We ran the study of adsorption in HSE06 (starting from r²SCAN's structures) on the (010) surface of AgGa2NaO4 (No. 7) (slab: large) (remark: at this coverage) and found that its HSE06 adsorption energy of H is -0.25 eV. When the (0001) surface of C6Mo2Ti5Zn2 (No. 164) (slab: large) is calculated with the study of adsorption in HSE06 (starting from r²SCAN's structures), the HSE06 adsorption energy of H is -0.14 eV.